Calculated properties

According to WC, Cu substituting for Ni (next to 7 Fe and 5 Ni) in NiFe [Fmmm] (25% Cu) has a density of states within about 0.4 eV of the Fermi level of 0.802 states/eV per atom, a spin polarisation near the Fermi level of -46.68 %, a net spin moment of the cell of 12.19 μB and a largest spin moment on one atom of 2.673 μB.
At the DFT-PBEsol level, Sc substituting for Ta in TiTa2NbAl12 [Pmmm] (1 in 4) shows a density of states within about 0.4 eV of the Fermi level of 0.297 states/eV per atom.
At the DFT-PBE level, the point defect Au(Ni) in L12 PdNi3 (doped with 16.7% gold) shows a density of states within about 0.4 eV of the Fermi level of 1.492 states/eV per atom, a spin polarisation near the Fermi level of -64.77 %, a net spin moment of the cell of 3.812 μB and a largest spin moment on one atom of 0.776 μB.
According to GFN1-xTB (tight binding), hexagonal TaWMo2S8 [P-6m2, No. 187] has a density of states within about 0.4 eV of the Fermi level of 0.232 states/eV per atom.
At the DFT-PBEsol level, the point defect V(Zr)^{0} (next to 3 C) in trigonal Zr4Al2CN [P-3m1, No. 164] (supercell size: 32 atoms) shows a density of states within about 0.4 eV of the Fermi level of 0.515 states/eV per atom.
According to r²SCAN+rVV10, P substituting for Se (next to 3 Mo) in TaMoSe4 [P-6m2] (1 in 16) (remark: doubtful) has a density of states within about 0.4 eV of the Fermi level of 0.406 states/eV per atom.
At the DFT (r2SCAN) level, the point defect Al(Ge) (site 6 of 6) in monoclinic ordered Sn0.4Ge0.6 [Cm, No. 8] (1 in every 18 substituted) shows a density of states within about 0.4 eV of the Fermi level of 0.118 states/eV per atom.
At the DFT (r2SCAN) level, tetragonal BaEuTi2O6 [P4/mmm, No. 123] shows a density of states within about 0.4 eV of the Fermi level of 0.496 states/eV per atom, a spin polarisation near the Fermi level of 65.24 % and a largest spin moment on one atom of 6.392 μB.
At the DFT-PBE level, orthorhombic VMoWNbO8 [Pmmm, No. 47] (remark: doubtful) shows a density of states within about 0.4 eV of the Fermi level of 0.563 states/eV per atom.
According to DFT-PBE, the point defect K(La) (8-fold site) in hexagonal La5Pb3 [P63/mcm, No. 193] (1 in every 20 substituted) has a density of states within about 0.4 eV of the Fermi level of 1.015 states/eV per atom.
At the DFT-PBE level, Si substituting for Ga (next to 1 As and 3 Sb) in CuPt-ordered Ga2AsSb [R3m] (1 in 14) (remark: doubtful) shows a density of states within about 0.4 eV of the Fermi level of 0.122 states/eV per atom.
At the DFT (r2SCAN) level, the point defect Hf(Ti) in orthorhombic titanium monosilicide (TiSi) [Cmmm, No. 65] (doped with 6.25% hafnium) shows a density of states within about 0.4 eV of the Fermi level of 0.546 states/eV per atom.
At the AM05 level, the point defect Au(Ru) in trigonal zirconium ruthenium phosphide (ZrRuP) [P31m, No. 157] (1 in every 9 substituted) shows a density of states within about 0.4 eV of the Fermi level of 0.530 states/eV per atom.
At the AM05 level, the point defect N(C) in hexagonal Ti4InAlC2 [P-6m2, No. 187] (1 in every 8 substituted) shows a density of states within about 0.4 eV of the Fermi level of 0.374 states/eV per atom.
At the DFT (r2SCAN) level, a neutral Sc vacancy in Sc2BC2 [I4/mmm] (25-atom cell) shows a density of states within about 0.4 eV of the Fermi level of 0.323 states/eV per atom.
At the GFN1-xTB (tight binding) level, monoclinic ordered Si0.75Ge0.25 [Cc, No. 9] shows a density of states within about 0.4 eV of the Fermi level of 0.183 states/eV per atom and an energy of mixing from Si and Ge in the Ia-3 structure of -75.52 meV/atom.
According to DFT-PBE, Mg2AgZn [Fm-3m] has a density of states within about 0.4 eV of the Fermi level of 0.282 states/eV per atom.
According to WC, the point defect S(N) (site 3 of 4) in tetragonal HfTi6N7 [I4/mmm, No. 139] (doped with 14.3% sulfur) has a density of states within about 0.4 eV of the Fermi level of 0.387 states/eV per atom.
At the DFT (r2SCAN) level, the point defect As(Te) (3-fold site) in a sheet of GeIn2Te4 (1 in every 16 substituted) shows a density of states within about 0.4 eV of the Fermi level of 0.257 states/eV per atom.
At the DFT (LDA) level, the point defect Ga(Cu) in tetragonal CuSnO2 [P4mm, No. 99] (doped with 25% gallium) shows a density of states within about 0.4 eV of the Fermi level of 0.186 states/eV per atom.
At the DFT-PBE level, the point defect Si(Al) (next to 9 Al and 3 Mo) in rhombohedral NbMoAl10 [R-3, No. 148] (1 in every 40 substituted) shows a density of states within about 0.4 eV of the Fermi level of 0.236 states/eV per atom.
According to DFT-PBEsol, the point defect Sb(Sn) in hexagonal Cu3Sn [P63/mmc, No. 194] (1 in every 6 substituted) has a density of states within about 0.4 eV of the Fermi level of 0.256 states/eV per atom.
According to DFT-PBEsol, rhombohedral CdSiH6 [R-3, No. 148] has a density of states within about 0.4 eV of the Fermi level of 0.107 states/eV per atom.
According to DFT (r2SCAN), the point defect Bi(Nb) (next to 2 S and 4 Se) in monoclinic NbSSe [Pm, No. 6] (doped with 12.5% bismuth) has a density of states within about 0.4 eV of the Fermi level of 0.423 states/eV per atom.
According to DFT-PBE, the point defect P(S) in spinel copper cobalt sulfide (doped with 6.25% phosphorus) has a density of states within about 0.4 eV of the Fermi level of 0.489 states/eV per atom.
At the rev-vdW-DF2 level, the point defect As(Si) (next to 2 Al, 2 Si and 8 Ti) in tetragonal Ti4AlSi3 [I4/mmm, No. 139] (1 in every 12 substituted) shows a density of states within about 0.4 eV of the Fermi level of 0.619 states/eV per atom.
According to DFT (r2SCAN), the point defect Ag(Li) in cubic LiCa2Mg [Fm-3m, No. 225] (1 in every 8 substituted) has a density of states within about 0.4 eV of the Fermi level of 0.835 states/eV per atom.
According to DFT-PBE, an ultrathin sheet of TiPtSe3Te (remark: doubtful) has a density of states within about 0.4 eV of the Fermi level of 0.225 states/eV per atom.
According to DFT-PBE, hexagonal LaCu3Pt2 [P6/mmm, No. 191] has a density of states within about 0.4 eV of the Fermi level of 0.343 states/eV per atom.
At the rev-vdW-DF2 level, a neutral S interstitial in MoReS2Se2 [P1] (24-atom cell) (remark: doubtful: the cells may differ in a second way, such as a distortion that only some of them made, so their differences needn't come from the stated change) shows a density of states within about 0.4 eV of the Fermi level of 0.313 states/eV per atom.
According to DFT-PBE, rhombohedral Au2InSnSb2 [R3m, No. 160] has a density of states within about 0.4 eV of the Fermi level of 0.421 states/eV per atom.
At the DFT-PBE level, hexagonal PtCuSn2 [P-6m2, No. 187] shows a density of states within about 0.4 eV of the Fermi level of 0.365 states/eV per atom.